Computed values

Task: estimate the PET-OMat-S+D3(BJ) (machine-learned potential) result for orthorhombic Se in C222_1, no. 20 (uniaxially strained by +1% along [100], zero transverse strain) (remark: doubtful: it relaxed to a cell whose proportions differ from the given one's by over 8%).
Answer: strain energy per atom 0.692 meV per atom and uniaxial normal stress (compression negative) 0.659 GPa

Task: estimate the PET-MAD-S 1.6 (machine-learned potential) result for rhombohedral BiHfMg2O6 in R3, no. 146 (under biaxial strain of +2.4% in the (0001) plane).
Answer: strain energy per atom 12.72 meV per atom and ⟨σ∥⟩ (tension positive) 7.070 GPa

Task: estimate the MACE-MPA-0 (machine-learned potential) result for tetragonal Pd3RuGe2Si2 in P4mm, no. 99 (under biaxial strain of +0.75% in the (001) plane).
Answer: strain energy per atom 0.936 meV per atom and ⟨σ∥⟩ (tension positive) 1.341 GPa

Q: What does r2SCAN+D3(BJ) give for rhombohedral LaF2I in R-3m, no. 166 (+3% biaxial strain parallel to (0001), zero out-of-plane strain)?
A: The strain energy per atom is 18.05 meV per atom and the ⟨σ∥⟩ (tension positive) is 4.335 GPa.

Task: estimate the PBEsol result for Tl2Ni3Se4 in Fmmm (+1.2% shear strain between [010] and [100]) (remark: doubtful: it relaxed to a cell whose proportions differ from the given one's by over 8%).
Answer: strain energy per atom 0.148 meV per atom and shear stress σs 0.193 GPa

Q: What does LDA give for HfFe5 in F-43m (+2% biaxial strain in the (001) plane, other dimensions held)?
A: The strain energy per atom is 13.30 meV per atom and the ⟨σ∥⟩ (tension positive) is 8.678 GPa.

Task: estimate the PET-MAD-S 1.6 (machine-learned potential) result for trigonal TiV2Si2C5 in P3m1, no. 156 (under biaxial strain of -0.5% in the (0001) plane).
Answer: strain energy per atom 0.658 meV per atom and ⟨σ∥⟩ (tension positive) -1.878 GPa

Q: What does r2SCAN give for Hf4TiAl3 in Fmmm (+4.5% biaxial strain in the (001) plane) (remark: doubtful)?
A: The strain energy per atom is 36.22 meV per atom.

Task: estimate the r2SCAN+D3(BJ) result for triclinic C4H8N2O2Se in P-1, no. 2 (+1% biaxial strain parallel to (010), zero out-of-plane strain).
Answer: strain energy per atom 0.202 meV per atom and ⟨σ∥⟩ (tension positive) 0.331 GPa

Task: estimate the SevenNet-l3i5 (machine-learned potential) result for Pb4Cd2Te5Se in C2/m (-1% biaxial strain in the (001) plane).
Answer: strain energy per atom 1.086 meV per atom and ⟨σ∥⟩ (tension positive) -0.543 GPa

Task: estimate the SevenNet-l3i5+D3(BJ) (machine-learned potential) result for trigonal AlSiO3 in P-31m, no. 162 (uniaxial [1-100] strain of +1%).
Answer: strain energy per atom 0.982 meV per atom and uniaxial normal stress (compression negative) 2.834 GPa

Task: estimate the PET-OMat-S (machine-learned potential) result for cubic GaLi3N2 in Ia-3, no. 206 (under biaxial strain of -3% in the (110) plane).
Answer: strain energy per atom 13.43 meV per atom and ⟨σ∥⟩ (tension positive) -8.001 GPa

Task: estimate the MACE-MPA-0 (machine-learned potential) result for monoclinic Sn3Se4 in C2/m, no. 12 (-3% biaxial strain parallel to (001), zero out-of-plane strain).
Answer: strain energy per atom 12.27 meV per atom and ⟨σ∥⟩ (tension positive) -2.340 GPa

Task: estimate the r2SCAN result for cubic ordered Ba0.5Sr0.5Zr0.5Ti0.5O3 in F-43m, no. 216 (uniaxial [001] strain of +3%).
Answer: strain energy per atom 9.348 meV per atom and uniaxial normal stress (compression negative) 7.347 GPa

Q: What does PET-OMAD-S (machine-learned potential) give for tetragonal SnGa3Co4 in P4/mmm, no. 123 (uniaxial [100] strain of +0.75%)?
A: The strain energy per atom is 0.306 meV per atom and the uniaxial normal stress (compression negative) is 0.988 GPa.

Task: estimate the PBEsol result for monoclinic Cr2GaNaO8 in C2/m, no. 12 (+3.6% biaxial strain parallel to (100), zero out-of-plane strain).
Answer: strain energy per atom 10.91 meV per atom and ⟨σ∥⟩ (tension positive) 3.656 GPa

Task: estimate the MACE-MPA-0 (machine-learned potential) result for RbSmO2 in R-3m (+1.5% uniaxial strain along [0001], other dimensions held).
Answer: strain energy per atom 1.484 meV per atom and uniaxial normal stress (compression negative) 1.683 GPa

Task: estimate the GFN1-xTB (tight binding) result for anatase TiO2 in I41/amd (+1.5% shear strain between [001] and [110]).
Answer: strain energy per atom 0.268 meV per atom and shear stress σs 0.607 GPa

Task: estimate the PBEsol result for Bi-IV (uniaxial [001] strain of +1.5%) (remark: doubtful).
Answer: strain energy per atom 1.407 meV per atom

Q: What does PET-MAD-S 1.6 (machine-learned potential) give for Ba3Mg4Zn2Sb6 in P31m (-0.8% uniaxial strain along [11-20])?
A: The strain energy per atom is 0.395 meV per atom and the uniaxial normal stress (compression negative) is -0.499 GPa.

Q: What does PBEsol give for cubic ordered Zr0.75Ti0.25O2 in P-43m, no. 215 (under biaxial strain of +1.2% in the (001) plane)?
A: The strain energy per atom is 3.807 meV per atom and the ⟨σ∥⟩ (tension positive) is 4.954 GPa.

Task: estimate the rVV10 result for orthorhombic Na2H11PO8 in Pmn2_1, no. 31 (uniaxially strained by +3% along [100], zero transverse strain).
Answer: strain energy per atom 1.398 meV per atom and uniaxial normal stress (compression negative) 1.533 GPa

Q: What does r2SCAN give for tetragonal IrLaAs in I4_1md, no. 109 (uniaxially strained by -4.5% along [100], zero transverse strain)?
A: The strain energy per atom is 23.28 meV per atom and the uniaxial normal stress (compression negative) is -7.855 GPa.

Task: estimate the PET-MAD-S 1.6 (machine-learned potential) result for tetragonal La4PSe3 in I4/mmm, no. 139 (+2.25% biaxial strain parallel to (001), zero out-of-plane strain).
Answer: strain energy per atom 15.97 meV per atom and ⟨σ∥⟩ (tension positive) 3.806 GPa